Simulation summary

Calculations on BaZn3O4 in I-42m with HSE06 yield a calculated energy band gap of 2.7 eV.